[RPBE//rev-vdW-DF2] bond scission in adsorbed AlH(N(CH₃)₃) yielding the adsorbates AlH and N(CH₃)₃ on the W(110) facet: ETS − EIS, with the adsorbed reactant as initial state = 1.29 eV
[r²SCAN+rVV10//rev-vdW-DF2] surface reaction Rh(CO)₄(ads) → Rh(CO)₃(ads) + CO(ads) on Rh(111) at an initial CO coverage of 4.0 nm⁻², slab area 1.01 × 10⁻¹⁴ cm² per cell (remark: the same calculation in rev-vdW-DF2 missed its lab check on clean surfaces' barriers; a ligand is bound by another atom than usual; the slab's lower magnetic state isn't used): ETS − EIS, with the adsorbed reactant as initial state = 0.20 eV
[harmonic transition-state theory on rev-vdW-DF2] reaction Ru(tmm)(CO)3* → Ru(tmm)(CO)2* + CO* on Ru(0001) precovered with 1.9 tmm per nm², 1.59 nm² cell, tmm: trimethylenemethane (remark: this method missed its lab check on clean surfaces' barriers; may be too fast, as any rise to the separated fragments isn't counted): log10 of the forward rate coefficient in s⁻¹ at 200 °C = 11.4, log10 of the forward rate coefficient in s⁻¹ at 300 °C = 11.7, log10 of the forward rate coefficient in s⁻¹ at 400 °C = 11.8, log10 of the unblocked reaction probability per gas-surface encounter at 300 °C (no blocking by the layer) = 0.0
[r2SCAN] O vacancy with added H near the amorphous SiO₂/amorphous InGaZnO₄ interface (model 2), 5.7 Å from interface 1 on the amorphous SiO₂ side (remark: one site in one model; not checked against measurements): dissociation energy for release of a free H atom, defect charge q = +1 in both initial and final states = 3.97 eV, dissociation energy for release of a free H atom, defect charge q = 0 in both initial and final states = 1.29 eV, binding energy Eb referenced to an isolated H atom, positive for a bound state, for the Fermi level at the conduction band minimum of amorphous InGaZnO₄ = 2.13 eV
[binary-encounter-Bethe (BEB) theory on Hartree-Fock orbitals with an ωB97M-V threshold] gaseous NiF(OH), name: fluoro(hydroxo)nickel (remark: not checked against measurements; Hartree-Fock's electronic state may differ from DFT's): total cross section for ionization by electron impact at 12 eV = 0.0492 Å², total cross section for ionization by electron impact at 15 eV = 0.320 Å², total cross section for ionization by electron impact at 20 eV = 1.18 Å², total cross section for ionization by electron impact at 30 eV = 2.80 Å², total cross section for ionization by electron impact at 50 eV = 4.51 Å², total cross section for ionization by electron impact at 70 eV = 5.24 Å²
[r²SCAN+rVV10] free-standing fluorite (Fm-3m) CeO₂(110) slab with 7 cation layers, zero adsorbate coverage (remark: not checked against measurements): average bond length d_avg in cation layer 1 from the surface (mean of both sides of the slab) = 2.274 Å, average bond length d_avg in cation layer 2 from the surface (mean of both sides of the slab) = 2.352 Å, average bond length d_avg in cation layer 3 from the surface (mean of both sides of the slab) = 2.348 Å, average bond length d_avg in cation layer 4 from the surface (mean of both sides of the slab) = 2.353 Å
[ωB97X-D3(BJ)] gaseous RhH(PF3)3⁻, doublet, anion of: hydridotris(trifluorophosphine)rhodium: zero-point energy = 1.007 eV
[r²SCAN+rVV10] freestanding TiO₂ thin film with (001) surfaces and 10 cation layers derived from the orthorhombic α-PbO₂-type structure (Pbcn), Miller indices referred to a 4.5 × 5.5 × 4.9 Å cell, clean surface (remark: the same calculation in HSE06 missed its lab check; the k-mesh can miss a band edge): ionization energy (IE) from the bulk VBM to the mean vacuum level of the two faces = 7.45 eV
[B3LYP-D4/C-PCM with no outer waters] dication [AlBr(H₂O)₅]²⁺ in water, singlet with an octahedral ligand arrangement: O-H bond distance (most positive H) = 0.974 Å, E_ZPE = 336.8 kJ mol⁻¹, number of atoms directly bonded to the aluminum atom = 6
[scalar-relativistic Hartree-Fock] isolated neutral F–Si atom pair, lowest-energy state found, with respect to the isolated atoms (remark: not checked against measurements): E_int at R = 0.35 Å = 863.3 eV, E_int at R = 0.4 Å = 611.0 eV, E_int at R = 0.45 Å = 446.8 eV, E_int at R = 0.5 Å = 337.2 eV, E_int at R = 0.6 Å = 209.5 eV, E_int at R = 0.7 Å = 133.6 eV
[r²SCAN-D4//ωB97X-D3(BJ)] dissociative ionization of gaseous AlCl₂(NiPr₂) by electron impact to give AlCl₂, rearranged NiPr₂⁺ and 2 outgoing electrons (remark: not checked against measurements): thermochemical threshold Eth(0 K) = 8.87 eV
[ωB97X-D3(BJ)] gaseous TiOCl⁺, singlet, cation of: chlorooxotitanium: Ti–O separation = 1.543 Å, Ti–Cl separation = 2.129 Å, Cl–Ti–O interatomic angle = 110 deg
[PBEsol] amorphous SiO2 with 4.1 OH per nm², band of the antisymmetric Si-Cl stretch of Cl bonded to Si (mixed with the skeletal bend at Si bonded to three Cl and O; the lower in wavenumber of 2 such; one mode per cell) at the reacting site after the step O-H* + SiCl4 → O-SiCl3* + HCl, 1.5 nm² cell (remark: not checked against measurements; one small patch, and a learned potential made the glass; the product may have lower forms): IIR per cell (E ⊥ surface) = 44 km/mol
[B2GP-PLYP-D3(BJ)//ωB97X-D3(BJ)] gaseous Ru(Me-amd), name: (N,N'-dimethylacetamidinato)ruthenium (remark: a ground state's spin is unsure): electronic energy difference E(doublet) − E(quartet) = 0.12 eV
[rev-vdW-DF2] HI/PtSi(011), Si-terminated, axes b < a < c (remark: some starts fell apart, so it may be short-lived): ΔE_ZPE upon adsorption = 0.02 eV, net atoms-in-molecules (AIM) charge of the adsorbate = 0.00 e, adsorption-induced work function shift Δφ for a surface area of 1.58 nm² per adsorbate = -0.17 eV, top harmonic vibrational frequency of the adsorbed species = 2129 1/cm
[LAK on r²SCAN geometries] amorphous InGaZnO₄ cooled from the melt at 3 K/ps, Zn atom (neighbours O at 1.92, 1.99, 1.99 and 2.11 Å; H at 1.88 Å; nearest metal Zn at 2.78 Å; 1.88 Å from the defect) at interstitial H (charge 0; as H on metal; nearest metals Zn at 1.8 Å, Zn at 1.9 Å, In at 2.5 Å, Ga at 2.8 Å and Zn at 3.4 Å) (remark: a learned potential made the glass; the structure isn't a minimum in HSE06; this form is never the stable one in HSE06): Ns↑ − Ns↓ in the atom's PAW sphere = -0.009 electrons, α minus β p-electron population in the atom's PAW sphere = 0.002 electrons, d spin density integrated over the atom's PAW sphere = 0.052 electrons